formula & space group & system & method & remark & spin polarisation near the Fermi level [%] \\
\hline
CrIr3 & Pm-3m & (111) surface, 4.4 Å film & BLYP & doubtful & 23.25 \\
TbB12 & Fm-3m & (001) surface, 7.4 Å film & DFT-PBEsol & doubtful: differences from other cells or methods may come from unequal k-meshes, smearings or other settings & -52.92 \\